Simulation summary

When perovskite sodium metaantimonate (Pnma, No. 62) is calculated with DFT-r2SCAN, the bandgap pressure coefficient αP is 71.8 meV/GPa, the computed change in band gap per unit volumetric strain is -10.7 eV, the computed dE_g^dir/d ln V is -10.7 eV and the bulk modulus is 149 GPa.
When black arsenic is calculated with r2SCAN+rVV10, the ε2^inter(0.5 eV) is 1.4, the ε2^inter(0.75 eV) is 1.1, the ε2^inter(1 eV) is 1.2, the ε2^inter(1.25 eV) is 4.5, the ε2^inter(1.5 eV) is 4.3 and the ε2^inter(2 eV) is 6.8.
We ran r2SCAN+U+rVV10 shifted to the HSE06 gap on MgFe2Cl8 (C2/m) and found that its refractive index extrapolated to infinite wavelength is 1.83, its optical dielectric constant is 3.34, its refractive index at 589 nm is 1.90, its long-wavelength Δn is 0.135, its Δn(589 nm) is 0.179 and its Abbe number Vd is 13.
We ran r2SCAN shifted to the HSE06 gap on KTl2F3 (Immm, No. 71) and found that its refractive index extrapolated to infinite wavelength is 1.87, its optical dielectric constant is 3.51, its refractive index at 589 nm is 1.94, its long-wavelength Δn is 0.037, its Δn(589 nm) is 0.053 and its Abbe number Vd is 18.